According to HSE06, a neutral Al vacancy (site 1 of 2) in Al2TaNbO8 in Cm (36-atom cell) has a mean outward shift of the defect site's first shell of neighbours of 0.150 Å and a largest shift of a host atom of 0.287 Å.
According to r2SCAN, a neutral vacancy on the S sublattice (site 7 of 7) in MgS$_7$SeZn$_7$ in P3m1 (cell size N$_{atoms}$ = 48) has a mean outward shift of the defect site's first shell of neighbours of -0.208 Å and a largest shift of a host atom of 0.554 Å.